In experiments on Bi (rhombohedral, R-3m), the shear modulus is 12.4 GPa and the Young's modulus is 32 GPa. simple cubic bismuth (space group #221) was studied in RPBE+D3, where its electronic density of states near the Fermi level (within about 0.2 eV) equals 0.566 states/eV per atom, its avg. Fermi velocity v_F equals 16.67 10⁵ m/s, its Hill-averaged shear modulus G_H equals 18.97 GPa, its E_Hill equals 50.48 GPa, its elastic constant C11 equals 130.9 GPa and its elastic constant C12 equals 8.98 GPa.
cubic rhenium trioxide (space group #221) (ε_[001] = +2%, uniaxial) was studied in PBE (remark: doubtful), where its electronic density of states near the Fermi level (within about 0.2 eV) equals 0.230 states/eV per atom.
Within rev-vdW-DF2, Ga2Se2Te (space group R3m) (on the lattice of Sb2Se2Te) (remark: doubtful) is found to have an electronic density of states near the Fermi level (within about 0.2 eV) of 0.438 states/eV per atom.
As1 In2 N1 (space group #156) (-0.5% biaxial strain parallel to (0001)) was studied in r2SCAN, where its electronic density of states near the Fermi level (within about 0.2 eV) equals 0.172 states/eV per atom.
Within PBEsol, SnAsGe2 (space group Pmm2) (at 4 GPa) (remark: doubtful) is found to have an electronic density of states near the Fermi level (within about 0.2 eV) of 0.375 states/eV per atom.
Within WC, rock-salt tantalum carbide (-2.4% biaxial strain parallel to (001)) is found to have an electronic density of states near the Fermi level (within about 0.2 eV) of 0.310 states/eV per atom and an avg. Fermi velocity v_F of 9.642 10⁵ m/s.
cesium monoantimonide (space group #216) was studied in LDA, where its electronic density of states near the Fermi level (within about 0.2 eV) equals 4.777 states/eV per atom, its avg. Fermi velocity v_F equals 0.865 10⁵ m/s and its relative energy vs. the P212121 polymorph equals 1259 meV atom⁻¹.
Within PBE, Ge2 Ni1 Ru1 (space group #11) (-2.4% biaxial strain parallel to (001)) is found to have an electronic density of states near the Fermi level (within about 0.2 eV) of 0.380 states/eV per atom.
Hf1 Nb1 O4 (space group #65) was studied in PBEsol, where its electronic density of states near the Fermi level (within about 0.2 eV) equals 0.487 states/eV per atom.
Within r2SCAN, Ag3 Ni3 Sn2 (space group #25) is found to have an electronic density of states near the Fermi level (within about 0.2 eV) of 0.553 states/eV per atom.
Within PBE, Sr2ZrNbO6 (space group P4/mmm) (started as P4mm) is found to have an electronic density of states near the Fermi level (within about 0.2 eV) of 0.224 states/eV per atom.
Al5 Ta1 Ti2 (space group #25) was studied in PBEsol, where its electronic density of states near the Fermi level (within about 0.2 eV) equals 0.474 states/eV per atom.
Within PBE, Al1 As1 Cd3 Ni3 (space group #25) is found to have an electronic density of states near the Fermi level (within about 0.2 eV) of 0.378 states/eV per atom.
Within AM05, ScTaFe3Pt3 (space group P-4m2) (-1% biaxial strain in the (001) plane) is found to have an electronic density of states near the Fermi level (within about 0.2 eV) of 0.654 states/eV per atom, a spin polarisation of the electronic states near the Fermi level of -85.84 % and a highest spin magnetic moment among all atomic sites of 2.250 μ_B.
Er1 Pt5 (space group #191) was studied in PBEsol, where its electronic density of states near the Fermi level (within about 0.2 eV) equals 1.413 states/eV per atom, its spin polarisation of the electronic states near the Fermi level equals -53.07 % and its highest spin magnetic moment among all atomic sites equals 2.535 μ_B.
Co9 Fe1 (space group #187) (at 3 gigapascals) was studied in WC, where its electronic density of states near the Fermi level (within about 0.2 eV) equals 0.971 states/eV per atom, its spin polarisation of the electronic states near the Fermi level equals -53.27 % and its highest spin magnetic moment among all atomic sites equals 2.177 μ_B.
Within rev-vdW-DF2, Mo1 Nb1 Te4 (space group #187) is found to have an electronic density of states near the Fermi level (within about 0.2 eV) of 0.572 states/eV per atom.
Within PBE+D3(BJ), TiS2 (space group P-3m1) (+2.4% uniaxial strain along [1-100], other dimensions held) (remark: doubtful) is found to have an electronic density of states near the Fermi level (within about 0.2 eV) of 0.158 states/eV per atom.
TiTa2Nb2Ru5 (space group P4/mmm) was studied in PBEsol, where its electronic density of states near the Fermi level (within about 0.2 eV) equals 0.890 states/eV per atom.
Within r2SCAN, NbW3CN3 (space group P3m1) (on the lattice of VW3CN3) is found to have an electronic density of states near the Fermi level (within about 0.2 eV) of 0.343 states/eV per atom.
Experimentally, Si (Fd-3m) at ambient pressure has a shear modulus of 68.1 GPa (isotropic-solid value) and a Young's modulus of 162 GPa. simple cubic silicon (at 10 gigapascals) was studied in PBEsol, where its electronic density of states near the Fermi level (within about 0.2 eV) equals 0.396 states/eV per atom, its avg. Fermi velocity v_F equals 13.38 10⁵ m/s, its Hill-averaged shear modulus G_H equals 26.86 GPa, its E_Hill equals 76.02 GPa, its elastic constant C11 equals 322.7 GPa and its elastic constant C12 equals 63.03 GPa.
Within r2SCAN, Co1 O1 Pd1 Se1 (space group #160) (at the lattice parameters of PdCoOTe) is found to have an electronic density of states near the Fermi level (within about 0.2 eV) of 0.654 states/eV per atom, an avg. Fermi velocity v_F of 3.092 10⁵ m/s, a spin polarisation of the electronic states near the Fermi level of -41.21 % and a highest spin magnetic moment among all atomic sites of 2.421 μ_B.
Within PBE, Sr2HfRuO6 (space group P4/mmm) (+1.5% biaxial strain in the (110) plane) is found to have an electronic density of states near the Fermi level (within about 0.2 eV) of 0.232 states/eV per atom, a spin polarisation of the electronic states near the Fermi level of -78.72 %, a highest spin magnetic moment among all atomic sites of 1.399 μ_B, an energy difference ΔE with respect to the unstrained lattice of 6.655 meV atom⁻¹ and an average in-plane stress (σ_xx + σ_yy)/2 (tensile > 0) of 5.300 GPa.
Mn1 Ni1 Te2 (space group #160) was studied in LDA, where its electronic density of states near the Fermi level (within about 0.2 eV) equals 0.504 states/eV per atom, its avg. Fermi velocity v_F equals 3.919 10⁵ m/s, its spin polarisation of the electronic states near the Fermi level equals 28.97 % and its highest spin magnetic moment among all atomic sites equals 2.962 μ_B.